{"formula": "gaseous ReO2Me", "case": "name: methyldioxorhenium", "xc": "ωB97M-V//ωB97X-D3(BJ)", "ground-state spin multiplicity": 1}
{"formula": "gaseous ReO(NH2)", "case": "name: amidooxorhenium", "xc": "ωB97M-V//ωB97X-D3(BJ)", "ground-state spin multiplicity": 3}
{"formula": "gaseous InMeI⁺", "case": "cation of: iodo(methyl)indium", "xc": "ωB97M-V//ωB97X-D3(BJ)", "ground-state spin multiplicity": 1}
{"formula": "gaseous TaClBr3⁻", "case": "anion of: tribromochlorotantalum", "xc": "ωB97M-V//ωB97X-D3(BJ)", "ground-state spin multiplicity": 3}